Simulation summary

tetragonal AlNb4 (I4/mmm) / r²SCAN / bulk modulus B 167 GPa
Cs4RaU3O12 (Fmm2) / r²SCAN+rVV10 / bulk modulus B 54 GPa